Computed values

- germanium-I, substitutional N impurity next to a substitutional Si impurity, at the measured lattice, charge 0, spin 1/2, about Cs symmetry, nucleus: N with 1 Si at 1.80 Å and 2 Ge at 1.99 to 2.00 Å, part of the defect, 3.02 Å from the atom with the most spin: r²SCAN on HSE06 geometries CQ(¹⁴N) -3.56 MHz, integrated spin magnetization in the atom's Voronoi volume 0.095 electrons
- wurtzite gallium mononitride, F replacing N next to F replacing N, charge +1, spin 1/2, about C1 symmetry, nucleus: N with 4 Ga at 1.94 to 1.95 Å, 1.95 Å from the atom with the most spin: DD-PBE0 on HSE06 geometries (remark: this charge is never the stable one; the sign means little, as η is near 1) CQ(¹⁴N) 0.24 MHz
- wurtzite aluminium nitride, B replacing Al next to Mg replacing Al, charge 0, spin 1/2, about Cs symmetry, nucleus: N with 3 Al at 1.89 to 1.90 Å, with the most spin: r²SCAN on HSE06 geometries CQ(¹⁴N) 5.61 MHz, integrated spin magnetization in the atom's Voronoi volume 0.796 electrons